We ran r2SCAN+rVV10 on VTiS3Se (space group Pm) and found that its density is 3.955 g/cm³, its mean distance to the nearest neighbour is 2.398 Å, its lattice constant a is 5.836 Å, its lattice constant b is 3.350 Å, its lattice constant c is 5.883 Å and its β of the conventional cell is 90.42 °.

We ran vdW-DF-C09 on CaAg2Ge (space group Fm-3m) and found that its bulk modulus is 73 GPa.

We ran TPSSh on CO2 (space group Pnma) and found that its calculated band gap is 8.0 eV.

When Ga3B5N6Sb2 (space group Pm) (at 2.5 GPa) is calculated with PBEsol, the volume is 12 Å³/atom.

When ordered Zr0.5Ti0.5Si2 (space group P-1) is calculated with MN15-L, the density of states within about 0.4 eV of the Fermi level is 0.253 states/eV per atom.

We ran LDA on UAgP2 (space group I4/mmm) (remark: doubtful) and found that its formation energy is -0.5 eV/atom.

When Fe2CoMn (space group P4/mmm) is calculated with WC, the density of states within about 0.2 eV of the Fermi level is 1.015 states/eV per atom, the mean Fermi velocity is 2.150 10⁵ m/s, the spin polarisation near the Fermi level is 15.19 % and the largest spin moment on one atom is 2.342 μB.

We ran PBEsol on RuAgCsCl6 (space group P312) and found that its net magnetic moment is 0.2 μB/atom.

When GaFeTi (space group I4mm) (using the VFeGa cell parameters) is calculated with r2SCAN, the elastic Debye temperature is 473.7 K.

We ran rMGGAC on Ba2Pt4CuGe3 (space group P-4m2) and found that its density of states within about 0.2 eV of the Fermi level is 0.553 states/eV per atom.

When γ-CuTi-type AgTi (+1.6% uniaxial deformation along [110]) is calculated with rev-vdW-DF2 (remark: doubtful), the mean Fermi velocity is 3.445 10⁵ m/s.

When Sn6S2SeTe3 (space group C2/m) is calculated with PET-MAD-S 1.6 (machine-learned potential), the lowest optical phonon at the zone centre (negative if imaginary) is -77.91 cm⁻¹.